Calculated properties

## CsGdTe4 (P4/nbm), (100) surface, 13.5 Å film
HISS results
valence band maximum below the vacuum level: 4.9 eV

## Tl2TiO3 (Pnma), (100) surface, 6.3 Å film
GGA-PBEsol results
valence band maximum below the vacuum level: 5.2 eV